Simulation summary

According to PBE0-D3(BJ) on r2SCAN+rVV10 geometries, the reaction Ge-Se + H2 → Ge-H + H-Se of one molecule with one Ge-Se bond in amorphous phase of GeSe (one site chosen for a low TS energy: bond length 2.53 Å, Ge under attack bound to 2 Se and 1 Ge, departing Se bound to 2 Ge, ∠Ge–Se–Ge = 99°) (remark: a learned potential made the glass; the highest of 2 saddles; a higher saddle may lie on the way) has a calculated gap of the cell at Γ (at the transition state) of 2.04 eV.
At the PBE0-D3(BJ) on r2SCAN+rVV10 geometries level, the reaction Hf-O + HF → Hf-F + H-O of one molecule with one Hf-O bond in amorphous La2Hf2O7 (at one 2.27 Å bond picked for a low transition state, with the attacked Hf bonded to 6 O, and the leaving O to 2 Hf and 2 La at angles of 90°, 97° and 171° to the bond) (remark: a learned potential made the glass; the molecule falls apart with no barrier; the attacked bond doesn't fully break) shows a calculated gap of the cell at Γ (in the product) of 5.92 eV.
According to PBE0-D3(BJ) on r2SCAN+rVV10 geometries, the reaction P-O + CH3OH → P-OCH3 + H-O of one molecule with one P-O bond in borophosphosilicate glass (Si28B6P4O75, B:P:Si = 3:2:14) (at a single typical bond 1.57 Å long, where the attacked phosphorus has 4 P–O bonds and the leaving oxygen has 1 O–P and 1 O–Si bonds 123° apart) (remark: the glass is a bond-switching model) has a calculated gap of the cell at Γ (before the molecule comes) of 7.81 eV, a calculated gap of the cell at Γ (with the molecule beside it, before it reacts) of 6.48 eV, a calculated gap of the cell at Γ (at the transition state) of 7.36 eV and a calculated gap of the cell at Γ (in the product) of 7.74 eV.
At the PBE0-D3(BJ) on r2SCAN+rVV10 geometries level, the reaction W-O + H2 → W-H + H-O of one molecule with one W-O bond in amorphous phase of WO3 (at one 1.7 Å bond picked for a low product, with the attacked W bonded to 4 O, and the leaving O to 1 W) (remark: a learned potential made the glass; its cells are open ones, with large voids; reducing the cations instead may be far more favourable; the attacked bond doesn't fully break) shows a calculated gap of the cell at Γ (at the transition state) of 4.20 eV and a calculated gap of the cell at Γ (in the product) of 4.37 eV.